Calculated properties

## Ca2AuGa(010) in #38, 6.1-Å-thick slab
r²SCAN results
density of states within about 0.2 eV of the Fermi level: 0.793 states/eV per atom

## AuIn(001) in #63, 8.5-Å-thick slab
r²SCAN results
density of states within about 0.2 eV of the Fermi level: 0.423 states/eV per atom

## protactinium diphosphide (PaP2) in #129, W-for-Pa substitution (W_Pa), 1 out of 8
EV93 results
density of states within about 0.4 eV of the Fermi level: 0.880 states/eV per atom

## Zr5TiC6(100) in #12, 6.9-Å-thick slab
HSE06 results
work function: 3.59 eV

## TaWCr2 in #225
GGA-PBEsol results
lowest optical phonon at the zone centre (negative if imaginary): 177.8 cm⁻¹

## Li2CaBr4(110) in #12, 4.0-Å-thick slab
PBEsol+D3(BJ) results
electron affinity: 2.35 eV

## YC3O6H3 in #160, N-for-O substitution (N_O) (2-fold site), 1 out of 12
TASK results
calculated widest gap near the Fermi level: 2.441 eV
calculated gap between filled and empty levels: 2.441 eV

## MgLa2Co2 in Immm, (010) surface, 8.6 Å film
AM05 results
density of states within about 0.2 eV of the Fermi level: 1.195 states/eV per atom

## ZrCo2P2 in #139
LDA results
remark: doubtful: it includes the strain energy of another functional's geometry
energy of formation: -1.10 eV/atom

## In2Ga2S5Se in #5
HSE06 results
lattice constant a: 11.17 Å
lattice constant b: 6.426 Å
lattice constant c: 6.900 Å
density: 4.892 g/cm³
mean distance to the nearest neighbour: 2.478 Å
β of the conventional cell: 123.5 °

## V2MoSi in #131
optB88-vdW results
density of states within about 0.4 eV of the Fermi level: 0.838 states/eV per atom

## dihafnium sulfide (Hf2S) in #194, Au-for-Hf substitution (Au_Hf), 1 out of 16
r²SCAN results
substitution energy: 1.12 eV

## Ti4Pd4Au3 in I4/mmm
EAM (force field) results
remark: doubtful: it relaxed to a cell whose proportions differ from the given one's by over 8%
elastic constant C11: 146.8 GPa
elastic constant C12: 149.2 GPa
elastic constant C13: 142.1 GPa
elastic constant C33: 149.4 GPa
elastic constant C44: 67.62 GPa

## GeSiN2O in #7, Se-for-O substitution (Se_O) (next to 1 Ge and 1 Si), 1 out of 8
MS-B86bl results
remark: doubtful: it includes the strain energy of another functional's geometry
substitution energy: 4.83 eV

## SmScGe(100) in #139, 4.3-Å-thick slab
GGA-PBEsol results
mean distance to the nearest neighbour: 2.776 Å
distance between the film's outermost nuclei: 3.035 Å
shortest distance between two atoms: 2.624 Å

## Ga2Al3PAs4 in #44, neutral Ga vacancy defect (Vac_Ga) (next to 4 As), 30-site supercell
HSE06 results
calculated widest gap near the Fermi level: 1.638 eV
calculated gap between filled and empty levels: 0.000 eV